Computed values

Formula & Space group & Case & Functional & Remark & Result & measured \\
\hline
SrRhGa & P4/nmm, #129 & biaxial ε$_{∥}$ = +1.5%, (001) plane & LDA & - & volume per atom 22.6 Å³/atom & - \\
Ga4CN2O & I-42m & - & PBEsol & - & volume per atom 11.8 Å³/atom & - \\
Sc$_{2}$H$_{2}$ClBr$_{3}$ & P3m1, #156 & - & HISS & - & theoretical E$_{g}$ (direct) 4.306 eV & - \\
BaAu$_{2}$SnS$_{2}$Se$_{2}$ & C2, #5 & - & r2SCAN & - & frequency of the lowest Γ-point optical mode (negative values denote imaginary frequencies) 34.41 1/cm & - \\
MgZn$_{2}$Te$_{3}$ & P3m1, #156 & cell parameters taken from MgCd$_{2}$Te$_{3}$ & M06 & - & theoretical E$_{gap}$ 1.96 eV & - \\
Sr$_{2}$AgAs & R$\bar{3}$m, #166 & cell parameters taken from Sr$_{2}$AgP & r2SCAN & - & mean NN distance 3.134 Å; As-site bond length averaged over the 6 nearest neighbours 3.051 Å & - \\
Y3PdAg2 & P4/mmm & - & HSE06 & - & frequency of the lowest Γ-point optical mode (negative values denote imaginary frequencies) 55.71 1/cm & - \\
ZnO2 & Pa-3 & - & MS2 & doubtful: it includes the strain energy of another functional's geometry & formation energy from the elements -0.76 eV per atom & formation enthalpy = -300 kJ/mol \\
KLaSn$_{2}$O$_{6}$ & C2/m, #12 & - & PBEsol & - & bulk modulus 88 GPa & - \\
lanthanum copper oxytelluride (LaCuOTe) & P4/nmm, #129 & - & HSE06 & - & formation energy from the elements -2.08 eV per atom & - \\
Ca$_{2}$YS$_{3}$ & P$\bar{3}$m1, #164 & - & PBEsol & - & formation energy from the elements -2.20 eV per atom & - \\
TaMoPd$_{2}$ & Cmmm, #65 & - & HSE06 & - & D(E) averaged from about 0.2 eV below to about 0.2 eV above E$_{F}$ 0.436 states/eV per atom; avg. Fermi velocity v$_{F}$ 5.208 10⁵ m/s & - \\
Cd$_{6}$S$_{3}$Se$_{2}$Te & P$\bar{4}$m2, #115 & - & r2SCAN & doubtful & directionally averaged hole effective mass (harmonic mean) 0.618 m_0 & - \\
BaMgAu$_{2}$In$_{2}$ & P$\bar{3}$m1, #164 & - & LDA & without LO-TO splitting & highest-frequency Γ mode without LO–TO splitting 202 1/cm & - \\
Na$_{2}$ScO$_{6}$Cl & R$\bar{3}$, #148 & - & sX-LDA & - & theoretical E$_{g}$ (direct) 4.029 eV & - \\
LuZrSbO$_{6}$ & P312, #149 & - & PBEsol & - & frequency of the lowest Γ-point optical mode (negative values denote imaginary frequencies) 78.73 1/cm; average high-frequency dielectric constant 4.409; directionally averaged long-wavelength refractive index 2.100; optical birefringence (extraordinary minus ordinary) -0.203 & - \\